Calculated properties

With optB88-vdW, we obtain for WCaSeO3 (space group P1) (remark: doubtful: the cell and its end members may not have kept one structure) an alloy formation enthalpy from the I41/a parent compounds CaWO4 and CaWSe4 of 122.4 meV atom⁻¹.
With DFT-PBEsol, we obtain for CaPb3F8 (space group Pm-3m) a polycrystalline transverse sound velocity of 1.974 km s⁻¹ and a Debye temperature (elastic) of 261.3 K.
Calculations on Hg2SiSe3S (space group P1) with DFT-r2SCAN yield an εs of 16.7.
Calculations on the Y-Zr-Zn compound YZrZn2 (space group P4/mmm) with DFT-HSE06 yield a bulk elastic modulus of 83 GPa.
With DFT-HSE06, we obtain for AlAg2InO4 (aluminum silver indium oxide) (space group P-3m1) (keeping the ScAg2InO4 lattice) a computed VBM–CBM gap of 1.94 eV.
With DFT-HSE06, we obtain for SrPdZn (space group P-6m2) a lowest zone-centre optic mode frequency (negative when imaginary) of 88.54 cm⁻¹.
Calculations on Cr3Si-type PtTi3 with revTPSS yield an electronic DOS in a window of about ±0.2 eV centered on the Fermi energy of 1.245 states/eV per atom.
Calculations on the Ti-W-Cu compound Ti2WCu (space group P4/mmm) (keeping the Ti2WAl lattice) with DFT-PBEsol yield an ab-plane electron-phonon resistivity at room temperature of 33.43 μΩ-cm, a 300 K lattice-scattering resistivity along c of 31.66 μΩ-cm, an EPC constant λ of 0.594 and a mean free path of electrons at room temperature of 3.069 nm.
Calculations on ilmenite-type ZnSiO3 with r2SCAN+D3(BJ) (remark: without LO-TO splitting) yield a top zone-centre optical mode of 802 cm⁻¹.
With PET-OMAD-S+D3(BJ) (machine-learned potential), we obtain for ZnN6 (zinc nitride) (space group P2_1/c) (uniaxially strained by +0.75% along [010]) a volume per atom of 13.4 Å3/atom.
Calculations on Bi2S2Te (space group I4/mmm) with DFT-HSE06 yield a lowest zone-centre optic mode frequency (negative when imaginary) of -64.02 cm⁻¹.
Calculations on Heusler GaRu2Nb (space group Fm-3m) with SCAN yield a volume per atom of 14.5 Å3/atom.